First-principles data

ordered Ge0.125Si0.875 (space group Pmma, no. 51), neutral germanium on the silicon site (site 2 of 5), 32-atom host supercell, Si-rich regime
functional: HSE06 hybrid DFT
remark: doubtful: it includes the strain energy of another functional's geometry
defect formation energy: 0.00 eV

V2Mo2Al3 (space group R-3m, no. 166), neutral molybdenum on the aluminum site (14-fold site), 28-atom cell, μi = μi(pure element)
functional: TM
remark: doubtful: it includes the strain energy of another functional's geometry
defect formation energy: 0.46 eV

AuAg14Zn (space group Amm2, no. 38), neutral hydrogen interstitial defect, 32-atom cell, μi = μi(pure element)
functional: r²SCAN+D3(BJ)-ATM
defect formation energy: 0.71 eV

TaCo (space group P63/mmc, no. 194), neutral tantalum on the cobalt site, 36-atom host supercell, Co-rich regime
functional: optPBE-vdW
remark: doubtful: it includes the strain energy of another functional's geometry
defect formation energy: 1.80 eV

CoNiZnGe (space group F-43m), neutral Zn vacancy, 32-atom cell, from the pure elements
functional: GGA-PBEsol
defect formation energy: 0.69 eV

VSnS3Te (space group P3m1, no. 156), neutral tin vacancy defect, 24-atom cell, μi = μi(pure element)
functional: r²SCAN+D3(BJ)
remark: doubtful
defect formation energy: 5.68 eV

Na2BiInSe4 (space group P2/m, no. 10), neutral bismuth on the sodium site (site 1 of 2), 32-atom cell, μi = μi(pure element)
functional: HSE06 hybrid DFT
remark: doubtful: it includes the strain energy of another functional's geometry
defect formation energy: 2.90 eV

LuPt2Si2 (space group P4/nmm, no. 129), neutral native lutetium interstitial, 30-atom cell, μi = μi(pure element)
functional: HSE06 hybrid DFT
remark: doubtful: it includes the strain energy of another functional's geometry
defect formation energy: 3.13 eV